Task: estimate the HSE06 on r2SCAN geometries result for an In atom (bonded to 5 O; to 6 O without the defect; 2.43 Å from the defect) at an O vacancy holding one H (charge +1; as H on metal; the missing O was bonded to 3 In and 1 Zn; nearest metals Zn at 1.9 Å, In at 2.0 Å, In at 2.4 Å, In at 2.4 Å and Ga at 3.5 Å) in amorphous InGaZnO4 (remark: such values missed their lab check, which had only other elements; a learned potential made the glass).
Answer: C_Q(¹¹⁵In) -209 MHz

Q: What does LAK on r2SCAN geometries give for an In atom (bonded to 5 O; 2.52 Å from the defect) at an O vacancy holding two H (charge +2; as one H on metal and a hydroxyl; the missing O was bonded to 2 In and 2 Zn; nearest metals Zn at 1.9 Å, In at 2.2 Å, In at 2.2 Å, Zn at 2.6 Å and Zn at 3.5 Å) in amorphous In-Ga-Zn oxide (In:Ga:Zn = 2:1:1) (remark: such values missed their lab check, which had only other elements; a learned potential made the glass)?
A: The C_Q(¹¹⁵In) is -111 MHz.